Calculated properties

compound  space group  functional  result
BaCu₂Ge  Pmmn  DFT (r2SCAN)  ⟨q_Bader⟩(Ba) 1.18 e; ⟨q_Bader⟩(Cu) -0.23 e; ⟨q_Bader⟩(Ge) -0.72 e
Ta₂Nb₃B₆  Cmmm  DFT (r2SCAN)  ⟨q_Bader⟩(Ta) 1.14 e; ⟨q_Bader⟩(Nb) 1.21 e; ⟨q_Bader⟩(B) -0.99 e
C₁₃H₁₅N₃O₂S  P1̄  r2SCAN+rVV10  ⟨q_Bader⟩(C) 0.18 e; ⟨q_Bader⟩(H) 0.09 e; ⟨q_Bader⟩(O) -1.39 e; ⟨q_Bader⟩(N) -1.35 e; ⟨q_Bader⟩(S) 3.17 e
ScPd₂Zn₉  R3̄m  DFT (r2SCAN)  ⟨q_Bader⟩(Sc) 1.55 e; ⟨q_Bader⟩(Pd) -0.44 e; ⟨q_Bader⟩(Zn) -0.07 e
CrRh2  P63/mmc  DFT (r2SCAN)  ⟨q_Bader⟩(Cr) 0.75 e; ⟨q_Bader⟩(Rh) -0.38 e
Ti₄Mo₃Ir  Pmmm  DFT (r2SCAN)  ⟨q_Bader⟩(Ti) 1.20 e; ⟨q_Bader⟩(Mo) -0.96 e; ⟨q_Bader⟩(Ir) -1.95 e
Ag₃SnCl₇  Cm  r2SCAN+rVV10  ⟨q_Bader⟩(Ag) 0.63 e; ⟨q_Bader⟩(Sn) 2.10 e; ⟨q_Bader⟩(Cl) -0.57 e
La₂Pd₃Al₉  Cmcm  DFT (r2SCAN)  ⟨q_Bader⟩(La) 1.15 e; ⟨q_Bader⟩(Pd) -2.97 e; ⟨q_Bader⟩(Al) 0.73 e